First-principles data

mBEEF run on GaFeMn2 (Fm-3m), neutral Mn vacancy (V_Mn), 32 atoms/cell finished: density of states within about 0.4 eV of the Fermi level = 0.706 states/eV per atom, spin polarisation near the Fermi level = 10.85 %, net spin moment of the cell = 60.89 μB, largest spin moment on one atom = 3.425 μB
r2SCAN run on MgB7 (magnesium heptaboride) (Imma), Sn incorporated on the B sublattice (Sn_B) (site 5 of 5), 1 out of 56 finished: lattice constant a = 6.036 Å, lattice constant b = 10.62 Å, lattice constant c = 8.175 Å, mean distance from the doped site to its 6 nearest neighbours = 2.205 Å, change in volume per atom = 3.994 %
PBEsol run on GaNiPt (C2/m), (100) slab, 12.0 Å thin film finished: surface energy = 1.82 J/m²
optPBE-vdW run on CoRhCaP2 (I-4m2), (100) slab, 7.8 Å thin film finished: density of states within about 0.2 eV of the Fermi level = 0.469 states/eV per atom, largest spin moment on one atom = 0.000 μB
r2SCAN+D3(BJ) run on SiSe2 (silicon(IV) selenide) (P21/c), Te incorporated on the Se sublattice (Te_Se) (site 3 of 4), 1 out of 32 finished: lattice constant a = 6.329 Å, lattice constant b = 17.01 Å, lattice constant c = 6.223 Å, mean distance from the doped site to its 2 nearest neighbours = 2.492 Å, change in volume per atom = 1.223 %
HSE06 run on Fe2La2P2N (C2/m) finished: computed band gap = 0.00 eV
PET-OMat-S (machine-learned potential) run on Ge6Si3C (Cm), Sn incorporated on the Ge sublattice (Sn_Ge) (site 3 of 6), 1 out of 18 finished: substitution energy = 0.62 eV
HSE06 run on ZnSe (zinc monoselenide) (R3m) finished: formation energy = -0.87 eV per atom [experiment: ZnSe (zincblende, F-43m): formation enthalpy = -163.2 kJ/mol (300 K)]
r2SCAN run on SrPd2Bi2 (P-1), neutral Sr vacancy, 30-atom cell, from the pure elements finished: formation energy = 3.39 eV
r2SCAN run on Co3Pt3Ni2 (Immm) finished: formation energy = -0.11 eV per atom
HSE06 run on HfS2 (I41/amd), As substituting for S, 1 in 16 (remark: doubtful: the moment doesn't fit the electron count, so bands are partly filled on this k-mesh) finished: computed gap between filled and empty levels = 0.000 eV, net spin moment of the cell = 0.500 μB, largest spin moment on one atom = 0.145 μB
PET-MAD-S 1.6 (machine-learned potential) run on LaZrCu (Cmcm), (001) surface, 12.3 Å film finished: surface energy = 1.25 J/m²
PET-OMat-S (machine-learned potential) run on Zn4Sc2YMg (R-3m) finished: bulk modulus = 63 GPa
HSE06 run on Sc2S2Se (Immm), Ti incorporated on the Sc sublattice (Ti_Sc), 1 out of 18 finished: net spin moment of the cell = 1 μB, largest spin moment on one atom = 0.867 μB
r2SCAN run on VMoC2, (10-10) thin film, ~10 Å thick finished: work function = 4.55 eV
BLYP run on CdP2 (cadmium diphosphide) (Pna21), Tl incorporated on the Cd sublattice (Tl_Cd), 1 out of 8 (remark: doubtful: it includes the strain energy of another functional's geometry) finished: substitution energy = 1.25 eV
HSE06 run on NbRbCl6 (R-3), (11-20) slab, 4.7 Å thin film finished: surface energy = 0.02 J/m²
LDA run on PdPtTe3S, Cu incorporated on the Pt sublattice (Cu_Pt) in a sheet, 1 out of 4 (remark: doubtful) finished: work function = 4.80 eV
r2SCAN+rVV10 run on BaCoO3 (barium cobaltate) (Cmcm), (010) slab, 9.6 Å thin film finished: ionization potential = 3.84 eV
HSEsol+SOC run on Y2LuScO6 (P-6m2), (11-20) surface, 7.2 Å film (remark: doubtful: it includes the strain energy of another functional's geometry) finished: surface energy = 1.35 J/m²
HSE06 run on CdHg2S2Se (Cmc21) finished: computed widest gap near the Fermi level = 0.803 eV, computed gap between filled and empty levels = 0.803 eV
PBEsol+SOC run on MnCa2N3 (P-1) finished: density of states within about 0.4 eV of the Fermi level = 0.478 states/eV per atom, largest spin moment on one atom = 0.021 μB
r2SCAN+SOC run on Al3RhIr2Zr3 (P-62m) finished: density of states within about 0.2 eV of the Fermi level = 0.536 states/eV per atom
r2SCAN run on CuHf5Sb3 (P63/mcm), neutral Hf vacancy (V_Hf) (7-fold site), 36-atom supercell, referenced to the pure elements finished: formation energy = 1.60 eV